DFT results

Formula  Symmetry  Case  Theory  Computed lowest direct band-gap energy E_dir [eV]  experiment
TiO2  Pnma  strained +0.75% in shear between [100] and [001]  HSE06  4.954  unstrained TiO2 (anatase, I41/amd): smallest direct gap = 3.5 eV